Within PBEsol, AgCu2 [C2/m] (remark: doubtful: it relaxed to a cell whose proportions differ from the given one's by over 8%) is found to have a near-Fermi-level density of states (DOS, window half-width ≈ 0.4 eV) of 0.302 states/eV per atom.